According to HSE06 ΔSCF on r2SCAN+rVV10 geometries, an N atom (in C9H24HfN3; bonded to 2 C and Hf; one of 3 alike) of the adsorbed product of the step O-H* + Hf(NEtMe)4 → O-Hf(NEtMe)3* + HNEtMe on hydroxylated α-Al2O3(0001) slab carrying 15.3 bridging OH groups per square nanometer of surface (surface coverage 0.73 nm⁻²) (remark: not checked against measurements; the product may have lower forms) has a nitrogen 1s core-level shift (CLS) from the N site with 2 C and one Hf as nearest neighbours in an isolated Hf(NEtMe)4 molecule of -1.59 eV.
At the HSE06-D3(BJ)//r2SCAN+rVV10 level, the etch step (*Si)2(*SiH)SnF + HF(g) → (*Si)2SnF2 + *SiH2 (HF breaking the Sn-Si dimer bond; Sn in place of the reacting Si atom) on H/Si(100)-(2×1) with H-Si-Si-H dimers (1.18 nm² supercell) (remark: r2SCAN+rVV10 missed its lab check on barriers) shows an E(TS) − E(adsorbed reactants) of 1.46 eV, a TS energy relative to isolated reactants of 0.90 eV and a back-reaction barrier of 1.26 eV.